PBE0-D3(BJ) predicts that the gas-phase reaction Al(dmap)(CH3)2 → Al(CH3N(CH3)CH2CH(CH2)O)(CH3) + CH4 (dmap: 1-dimethylamino-2-propoxide) (remark: the same calculation in ωB97M-V missed its lab check on main-group barriers) has a ΔH‡ at 298 K for one step of 263.3 kJ mol⁻¹ and an Eyring activation entropy at 298 K and 1 bar (single step) of -24 J/(mol K).
HSE06 predicts that the inner-site O_N defect in an isolated MoSi2N4 monolayer (remark: a carrier spreads over the cell; such sites, shapes and spins missed their lab check) has a net spin polarization N_↑ − N_↓ in the 0 charge state of 1 Bohr magnetons, a distance from O to the nearest Si atom, charge state q = 0 of 1.72 Å and a Bader charge on O (q = 0) of -1.42 e.
r2SCAN+rVV10 predicts that the etch step (*Ge)2SiF2 + F2(g) → (*Ge)SiF3 + *GeF (F2 breaking the Si-Ge back bond; once the site has reacted with 1 F2) on Si0.5Ge0.5(100)-2×1 capped with one F per dimer atom (at a site where one Si atom starts bonded to F at 1.58, F at 1.59, Ge at 2.37, Ge at 2.37 Å, 1.22 nm² cell) (remark: not checked against measurements; one random arrangement of the alloy) has an energy of adsorption before the reaction step (negative if bound) of -0.19 eV, an energy of reaction, separated reactants to product of -7.06 eV and an energy of reaction at the most stable site found, referenced to the separated reactants of -7.24 eV.
PBE0-D3(BJ)//ωB97X-D3(BJ) gives the reactant complex of the gas-phase reaction Si(CH3)2(N(CH3)2)2 + Si(OH)(OSiH3)3 → Si(OH)(CH3)2(N(CH3)2) + Si(OSiH3)3(N(CH3)2) (singlet; second reactant: a molecular model of a lone silanol; surface modeled: silica) (remark: not checked against measurements) a ΔH(298 K) relative to separated reactants of -53.9 kJ mol⁻¹.
r2SCAN on HSE06 geometries gives V(C)–V(C) in 4H-silicon carbide (4H polytype, charge -1, spin 1/2, on the quasi-cubic site of C and the quasi-cubic site of C, about C1 symmetry, nucleus: C with 4 Si at 1.87 to 1.89 Å, 4.83 Å from the atom with the most spin) (remark: in a test radical the isotropic part was over 25% off the all-electron value) a ¹³C isotropic hyperfine parameter a_iso of 28.6 MHz and a b(¹³C) (where A∥ = a + 2b) of 3.73 MHz.
rev-vdW-DF2 on r2SCAN+rVV10 geometries gives Li single atom + V_S(top) + V_S(bottom), same column, in free-standing 1H-MoS2 monolayer (remark: the same calculation in r2SCAN+rVV10 missed its lab check; the path crosses beside the opening) a transition-state energy for penetration relative to the free atom of 2.01 eV and an energy relative to an adatom on the pristine sheet at the transition state for passing through of 3.74 eV.
rev-vdW-DF2//r2SCAN+rVV10 gives the reaction OH(surface) + HBr(g) → Br(surface) + H2O(g) on hydroxylated β-Ga2O3(010), with 5.8 terminal OH and 5.8 bridging OH per nm², after replacing 5.8 OH per nm² by Br (1.37 nm² cell) (remark: not checked against measurements) a mean energy of reaction for building up this coverage from zero of -0.44 eV and an average ΔE of reaction over the coverage range from 2.9 per nm² to the present coverage of -0.24 eV.
r2SCAN with half a core hole gives an O atom (neighbours Ga at 1.83 Å (which has 4 O), In at 2.07 Å (6 O), In at 2.13 Å (6 O)) in glassy InGaZnO4 (defect-free, quenched sample 8, rearranged to a lower form, 1 eV broadening, energy scale calibrated to ZnO's measured peak) (remark: such values missed their lab check; a learned potential made the glass) an O K-edge absorption onset at a cross section of 0.25 Mb of 531.59 eV, an absorption-weighted mean photon energy ⟨E⟩ at the O K edge from 528 to 548 eV of 538.92 eV, a 1st peak energy in O K-XANES (of 3 peaks) of 535.1 eV, an E_peak (O K-edge XAS, 2nd of 3 peaks) of 538.7 eV and an O K-edge XAS peak energy E_peak (3rd of 3) of 543.0 eV.